First-principles data

PbBiMnO4 [Pc] was studied in r2SCAN+U, where its calculated direct band gap equals 0.84 eV and its calculated electronic band gap Eg with SOC included equals 0.81 eV.
In7Sb3Te6 [F222] was studied in HSE06, where its calculated direct band gap equals 0.75 eV, its calculated density equals 5.47 g/cm3 and its E_compound − E_competing phases equals 29 meV atom⁻¹.
Within r2SCAN+U, Cu2Be4SiO8 [P42/mcm] is found to have a calculated direct band gap of 1.69 eV.
Within HSE06, LiTl2GaF6 [Fm-3m] is found to have a calculated direct band gap of 5.35 eV.
La2Y5Ac4ScO18 [P2_1/c] was studied in HSE06, where its calculated direct band gap equals 6.13 eV.
Within HSE06, Ag2HgGeTe4 [I-4] is found to have a calculated direct band gap of 0.55 eV.
Within HSEsol, GeSe2 [P4_2/nmc] is found to have a calculated direct band gap of 1.24 eV and a calculated density of 5.01 g/cm3. As measured, GeSe2 (P21/c) has a band gap of 2.5 eV (crystalline). As measured, GeSe2 (orthorhombic) has a density of 4.345 g/cm³.
Lu2HfO5 [Cmcm] was studied in PBE0, where its calculated direct band gap equals 6.58 eV, its calculated density equals 8.47 g/cm3 and its E_compound − E_competing phases equals 22 meV atom⁻¹.
Sc(C2H3O3N2)(OH)F [P2_1] was studied in HSE06, where its calculated direct band gap equals 6.09 eV, its calculated density equals 2.16 g/cm3 and its E_compound − E_competing phases equals 50 meV atom⁻¹.
Bi8TiF6 [P4/nmm] was studied in HSE06, where its calculated direct band gap equals 1.37 eV.
Within r2SCANh, Na2LiSrCa2Mg3Sb2PTe3 [Cm] is found to have a calculated direct band gap of 2.80 eV, a calculated density of 3.70 g/cm3 and an E_compound − E_competing phases of 86 meV atom⁻¹.
Within HSE06, YCo3O6 [C2/c] is found to have a calculated direct band gap of 4.26 eV.
Within r2SCAN+U, Cs4FeIrO6 [C2] is found to have a calculated direct band gap of 1.18 eV and a calculated electronic band gap Eg with SOC included of 1.10 eV.
YTaRu4SnGe [P4/mmm] was studied in HSE06, where its calculated direct band gap equals 0.57 eV.
Within r2SCAN+U, V2Mo3O14 [Pmn2_1] is found to have a calculated direct band gap of 2.02 eV.
ordered PbZr0.5Ti0.5O3 [R3m] was studied in HSE06, where its calculated direct band gap equals 3.95 eV, its calculated electronic band gap Eg with SOC included equals 3.69 eV and its calculated density equals 8.03 g/cm3.